Computed values

Calculations on Pb2LaNbS2O4 in #25 with MACE-MPA-0 (machine-learned potential) (remark: doubtful: the cell and its end members may not have kept one structure) yield a ΔE_mix vs. Pmm2 Pb2LaNbO6 and Pmm2 Pb2LaNbS6 of 114.7 meV atom⁻¹. With DFT-PBE, we obtain for the (100) surface of HfMoSi in Pnma (13.8 Å film) a workfunction of 3.06 eV. With MACE-MPA-0 (machine-learned potential), we obtain for Na2ZrSe3 in #2 a compression modulus of 28 GPa. Calculations on TaTiGe2Si2 in #22 with DFT-PBEsol yield a computed band gap of 0.00 eV. With HSE06@PBE, we obtain for V_{Zr}× (site 1 of 2) in ordered Hf0.25Zr0.75O2 in #38 (24-atom cell) a computed largest gap near E_F of 3.256 eV, a computed HOMO-LUMO gap of 1.511 eV, a cell spin magnetic moment of 4 μB and a maximum site-projected spin moment of 0.419 μB. With DFT-PBEsol, we obtain for a (110) film of InN (about 8 Å thick, with Ga for the outermost In) a D(E) averaged from about 0.2 eV below to about 0.2 eV above E_F of 0.272 states/eV per atom. With PET-MAD-S 1.6 (machine-learned potential), we obtain for the In6Al(100) surface in #12 (5.8 Å film) an E_surf of 0.37 J m-2. With revPBE, we obtain for the (110) surface of Mn3Si (trimanganese silicide) in #225 (8.0 Å film) (remark: doubtful) a workfunction of 4.30 eV. Calculations on the KCaCO3F(11-20) surface in #187 (5.2 Å film) with DFT-PBE yield an E_surf of 0.41 J m-2. Calculations on Hf_{Zr}× in HfZr2TiO8 in #21 (36-atom cell, from the pure elements) with DFT-PBEsol yield a defect formation enthalpy ΔH_f of -0.16 eV. With revPBE, we obtain for the (001) surface of Ag (metallic silver) in #225 (10.3 Å film) a workfunction of 4.02 eV. When it is measured, the work function is 4.64 eV (fcc, single crystal, (001) face). Calculations on Ga_{Si} in MnSiN2 (manganese silicon nitride) in #33 (1 in 8) with DFT-PBEsol (remark: doubtful) yield a cell spin magnetic moment of 0.103 μB and a maximum site-projected spin moment of 3.368 μB. Calculations on V_{S}× (site 2 of 6) in WTaS3Se in #156 (36-atom cell, from the pure elements) with DFT (LDA) (remark: doubtful: it includes the strain energy of another functional's geometry) yield a defect formation enthalpy ΔH_f of 4.45 eV. With DFT-HSE06, we obtain for TiSnO4 in #186 a computed band gap of 5.67 eV. Calculations on the wurtzite boron monophosphide(10-10) surface (11.0 Å film) with AM05 yield an E_vac − E_CBM of 4.46 eV. With WC, we obtain for Zn_{Al} (6-fold site) in Al2O3 (aluminum(III) oxide) in #160 (1 in 14) a cell spin magnetic moment of 0.926 μB and a maximum site-projected spin moment of 0.108 μB.